Computed values

crystal; symmetry; system; method; remark; result; observed
InS; P6₃/mmc, No. 194; two-dimensional structure, 2L; PBE+D3; -; ionization energy 6.24 eV; -
ZrTa4C5; R-3m; neutral C vacancy (site 2 of 3), 40-atom cell, from the pure elements; DFT-PBEsol; -; formation energy 1.09 eV; -
TiIrO₄; Cmmm, No. 65; Ir_Ti⁰, 24-atom cell, chemical potentials of the pure elements; MACE-MPA-0 (machine-learned potential); -; formation energy 6.27 eV; -
CuAu-type In₀.₅Ga₀.₅P; -; -; PW91; -; theoretical band gap 0.95 eV; In0.5Ga0.5P (phase not stated): band gap 1.8 eV
RhPt(1 1 0) slab; P4/mmm, No. 123; 3.8 Å thick layer; revPBE; doubtful: it includes the strain energy of another functional's geometry; surface energy 1.86 J/m2; -
FeB-type TiSi; Pnma; (100) surface, 16.3 Å film; DFT-PBE; -; surface energy 2.34 J/m2; -
β-brass (CuZn); -; (1 1 0)-oriented surface, 10.3 Å thick layer; DFT-PBE; doubtful: it includes the strain energy of another functional's geometry; surface energy 1.47 J/m2; -
TiCrH; Amm2; -; DFT-PBE; without LO-TO splitting; highest zone-center phonon frequency 1728 cm-1; -